| Formula | Space group | Case | Functional | Remark | Result |
|---|---|---|---|---|---|
| oxygen vacancy in amorphous In–Ga–Zn–O (In:Ga:Zn = 2:1:2) | - | mean over samples | HSE06 (relaxed in HSE06) + transition-state theory with r2SCAN prefactors | a learned potential made the glass; not checked against measurements | log10 of the defect diffusivity in cm²/s, charge +2, 100 °C -20.5; log10 of the defect diffusivity in cm²/s, charge +2, 200 °C -16.5; log10 of the defect diffusivity in cm²/s, charge +2, 300 °C -14.0; log10 of the defect diffusivity in cm²/s, charge +2, 400 °C -12.2 |
| ZnInGaO4 | R3m, #160 | point defect B_In, ordered model, neutral, B relaxed off the site, like an interstitial beside a vacancy, averaged over directions | PBEsol (partly with r2SCAN force constants) + T-matrix and Boltzmann transport | the same calculation in r2SCAN missed its lab check; the real, disordered material conducts heat much less well | phononic thermal conductivity at room temperature with 1 × 10¹⁷ defects per cubic centimeter 23.2 W m-1 K-1; 300 K lattice thermal conductivity at a defect density of 1E18 cm-3 23.1 W m-1 K-1; phonon contribution to the thermal conductivity at room temperature with 1 × 10¹⁹ defects per cm³ 21.8 W m-1 K-1; lattice thermal conductivity at room temperature for a defect concentration of 1 × 10²⁰ cm⁻³ 16.0 W m-1 K-1; lattice thermal conductivity at room temperature for a defect concentration of 1 × 10²¹ cm⁻³ 7.40 W m-1 K-1 |
| the reaction iPr-amd* + HCOOH* → HiPr-amd* + HCOO* on Cu(111) | - | HiPr-amd: N,N'-diisopropylacetamidine, iPr-amd: N,N'-diisopropylacetamidinate | harmonic transition-state theory on rev-vdW-DF2 | this method missed its lab check on barriers | log10 of the forward rate constant in s⁻¹ at 200 °C, per site at unit coverages 11.2; log10 of the forward rate constant in s⁻¹ at 300 °C, per site at unit coverages 11.2; log10 of the forward rate constant in s⁻¹ at 400 °C, per site at unit coverages 11.2; log10 of the reverse rate constant in s⁻¹ at 300 °C, per site at unit coverages 6.9 |
| gas-phase ion-pair dissociation e⁻ + IrO2H → IrO2⁺ + H⁻ + e⁻ | - | - | CCSD(T)//ωB97X-D3(BJ) | not checked against measurements; some of this molecule's thresholds have a large triples correction | E_th (thermochemical, 0 K) 13.15 eV |
| S substituting for Si at the coincidence interface of C54 TiSi2(001) with bcc Ta(110) | - | substituting for Si 3.2 Å from the interface plane, one solute atom per 1.18 nm², matched at 6:15 surface cells, rotated by 10.7°, Ta strained by 1.6% and 0.2%, with a the shortest axis and c the longest | r²SCAN | not checked against measurements; an idealized interface, with no sites tried inside the Ta | segregation energy from substitutional solution in the TiSi2 bulk (negative when the solute is bound) -0.53 eV |
| RhSi | P213, #198 | point defect Si_Rh | PBEsol + dilute-defect thermodynamics with r2SCAN vibrations | not checked against measurements | base-10 logarithm of the equilibrium number of defects per lattice site at 400 °C in the stoichiometric compound -25.1; log10 c_eq (per lattice site) at 400 °C, Rh-rich by 0.2 at.% -35.8; log10 c_eq (per lattice site) at 400 °C, Si-rich by 0.2 at.% -11.5 |
| c-BN | - | point defect In_B, neutral, 1e20 defects/cm³ | HSE06 (partly with r2SCAN force constants) + T-matrix and Boltzmann transport | the same calculation in r2SCAN missed its lab check; from a small supercell, whose images affect the defect strongly | κ_lat at room temperature with boundary scattering (L = 20 nm) 57.2 W m-1 K-1; κ_lat at room temperature with boundary scattering (L = 100 nm) 138 W m-1 K-1; κ_lat at room temperature with boundary scattering (L = 1000 nm) 228 W m-1 K-1 |
| reaction Ru(CH2CHCHCH2)(PhEt)* → Ru(cyclo[C(CHCH3)CHCHCHCHCH])(CH2CHCHCH2)* + H* on Ru(0001) precovered with 0.6 PhEt per nm² | - | 1.59 nm² cell, PhEt: ethylbenzene | rev-vdW-DF2 | - | breaking C-H bond distance at the TS 1.42 Å; imaginary frequency of the transition state (magnitude, rigid slab) 750 cm⁻¹; net adsorbate charge at the transition state from Bader analysis -0.49 e; ZPE correction to E_a,fwd -0.12 eV |
| an extra K atom in hydrogenated amorphous silicon carbide (SiC:H) with 42% H | - | charge +1, Fermi level at mid-gap, mean over cells' lowest sites | DD-PBE0 on r2SCAN geometries | not checked against measurements; the glass is a bond-switching model; the glass settled further in some cells | dissolution energy with respect to a free K atom -1.12 eV |
| polar orthorhombic (space group No. 29) HfO2 with Ce on 6.25% of cation sites, the dopants arranged to fill adjacent cation planes normal to c in turn | - | stress-free, Hf30Ce2O64 cell | r2SCAN+rVV10 | not checked against measurements | mean high-frequency relative permittivity 4.88 |
| Co | P63/mmc | free-standing 0.85 nm diameter [0001] nanowire, 22 atoms per repeat | PBEsol | - | fraction of bulk bonds broken in the ideal cut (bond cutoff 2.92 Å) 27 %; proportion of under-coordinated atoms in the unrelaxed, as-cut geometry 82 % |
| gaseous ZrMe2 | - | name: dimethylzirconium | ωB97M-V//ωB97X-D3(BJ) | a ground state's spin is unsure | Zr 4d character of the vertically ionized orbital 92 %; share of the vertical-ionization hole orbital not accounted for by the isolated atoms' occupied shells 6 %; root-mean-square radius of the orbital emptied on vertical ionisation 1.4 Å |
| 180° domain wall on (10-10) in R3c LiNbO3 | - | the X wall, at +1% biaxial strain across the polar axis | r²SCAN | not checked against measurements | wall energy 193.3 mJ/m²; DW migration barrier (whole wall, one step) 19.8 mJ/m²; ΔP across the domain wall 163.3 μC cm⁻² |
| bare W(110) vs. amorphous Si3N4, NH2 and NH densities 4.3 and 4.3 nm⁻² | - | initial uptake of HfCl4 after the inhibitor isopropanol (100 Pa; a layer with a one-molecule gap in each cell wherever it stays), precursor at 10 Pa | transition-state theory on optB88-vdW//r2SCAN+rVV10 (no better than guessing on published processes) | r2SCAN+rVV10 missed its lab check on sticking probabilities; first steps on ideal surfaces, not a film's selectivity; one patch of a glass that a learned potential made; the slab has a lower form; this approach missed its lab check on selectivity; uptake on Si3N4 is rough; uptake on W(110) is rough | log10 of the uptake rate ratio of W(110) to Si3N4 at 150 °C 0.0; log10 of the uptake rate ratio of W(110) to Si3N4 at 250 °C 0.0; log10 of the uptake rate ratio of W(110) to Si3N4 at 350 °C -0.4 |
| elementary step SiBr2I2* + * → SiBrI2* + Br* on TaSi2(10-12) with Si termination | - | - | harmonic transition-state theory on r2SCAN+rVV10//rev-vdW-DF2 | the same calculation in rev-vdW-DF2 missed its lab check on barriers; the path may rise further; only an estimate, as no saddle converged; further bonds break past the saddle | log10 of the forward rate constant in s⁻¹ at 200 °C 9.0; log10 of the forward rate constant in s⁻¹ at 300 °C 9.7; log10 of the forward rate constant in s⁻¹ at 400 °C 10.1; log10 of the reverse rate constant in s⁻¹ at 300 °C, per site at unit coverages -4.1; log10 of the reactive sticking coefficient at 300 °C -2.5 |
| OH-terminated α-Al2O3(0001) with a bridging-OH coverage of 15.3 per nm² | - | reaction O-H* + (O)2AlCl* → (O)3Al* + HCl (later ligand exchange; following O-H* + AlCl3 → O-AlCl2* + HCl and then O-H* + O-AlCl2* → (O)2AlCl* + HCl; the grafted Al is bonded to two O and one OH of the surface), 1.37 nm² cell | RPBE//r2SCAN+rVV10 | r2SCAN+rVV10 missed its lab check on barriers; the products lie above the transition state; the saddle covers only part of the step | activation energy 1.50 eV; effective energy barrier including the desorption step (largest climb from any state to any later state) 1.66 eV |